{"compound": "HfZrZn4", "space_group": "F-43m", "system": "Ga substitutional on Zn, substituted fraction x = 1/16", "method": "r²SCAN+SOC", "density of electronic states g(E) within roughly 0.4 eV on either side of the Fermi level [states/eV per atom]": 0.885}